formula; symmetry; case; theory; remark; result
BiNi₂Sc₄Zr; Fmmm, No. 69; substitutional Ag impurity at the Bi site (AgBi), sublattice concentration 1/4; r2SCAN+SOC; -; density of states within about 0.4 eV of the Fermi energy 0.963 states/eV per atom
Co₇Ge; Pmm2, No. 25; -; r2SCAN meta-GGA; -; "density of states within about 0.4 eV of the Fermi energy 0.804 states/eV per atom; near-E_F spin polarization -63.61 %; largest single-site spin moment (m_max) 1.911 μB"
Ag₅Cu₂; C2/m, No. 12; -; vdW-DF; -; density of states within about 0.4 eV of the Fermi energy 0.255 states/eV per atom
Nb₂S₈SnTi; -; atomically thin sheet; r2SCAN meta-GGA; -; density of states within about 0.4 eV of the Fermi energy 0.367 states/eV per atom
YNbN2; Pnma; -; DFT (PBEsol); -; "density of states within about 0.4 eV of the Fermi energy 0.289 states/eV per atom; modulus of rigidity (Hill average) 139.5 GPa; Young's modulus (Voigt–Reuss–Hill average) 348.2 GPa; Hill-averaged Poisson ratio 0.248; longitudinal wave velocity of the polycrystalline aggregate 7.667 km s⁻¹; polycrystalline shear wave velocity 4.437 km s⁻¹"
SbSc₅Te₅; P1̄, No. 2; neutral Sb on the Te site (SbTe) (site 2 of 3), 33-atom simulation cell; r2SCAN meta-GGA; -; density of states within about 0.4 eV of the Fermi energy 0.401 states/eV per atom
C₂Nb₂Ti; C2/c, No. 15; substitutional Si impurity at the C site (SiC), sublattice concentration 1/12; rev-vdW-DF2; -; density of states within about 0.4 eV of the Fermi energy 0.548 states/eV per atom
Al₂Ba₂CaPt₇; C2/m, No. 12; substitutional Ga impurity at the Al site (GaAl), sublattice concentration 1/6; optB88-vdW; -; density of states within about 0.4 eV of the Fermi energy 0.388 states/eV per atom
Pd₂Ta₅; I4/mmm, No. 139; substitutional Hf impurity at the Ta site (HfTa) (next to 5 Pd and 9 Ta), sublattice concentration 1/25; DFT (PBEsol); -; density of states within about 0.4 eV of the Fermi energy 0.845 states/eV per atom
AsCu₃S₄; P4̄3m, No. 215; -; PBEsol+D3; -; density of states within about 0.4 eV of the Fermi energy 0.397 states/eV per atom
Ge₆Mo₅W₅; P1, No. 1; -; HSE06 hybrid DFT; -; density of states within about 0.4 eV of the Fermi energy 0.478 states/eV per atom
InSr₆Zn; C2/m, No. 12; neutral H interstitial (Hᵢ), 32-atom simulation cell; DFT (PBEsol); doubtful: the average over energy may be far from the value at the Fermi level itself, and can even change the other way; density of states within about 0.4 eV of the Fermi energy 0.914 states/eV per atom
Ti3Ir; Immm; neutral Ir vacancy, 36-atom cell; HSE06 hybrid DFT; -; density of states within about 0.4 eV of the Fermi energy 0.745 states/eV per atom
L12 CuPd₃; -; substitutional Cd impurity at the Cu site (CdCu), sublattice concentration 1/8; HSE06 hybrid DFT; -; density of states within about 0.4 eV of the Fermi energy 0.653 states/eV per atom
Sn₃Ti₅; P6₃/mcm, No. 193; substitutional Cd impurity at the Sn site (CdSn), sublattice concentration 1/12; BEEF-vdW; -; density of states within about 0.4 eV of the Fermi energy 0.976 states/eV per atom
CePt2; Fd-3m; La substituting for Ce, 25% La; OFR2; -; "density of states within about 0.4 eV of the Fermi energy 1.094 states/eV per atom; near-E_F spin polarization 48.02 %; net spin magnetization integrated over the cell 2.802 μB; largest single-site spin moment (m_max) 0.848 μB"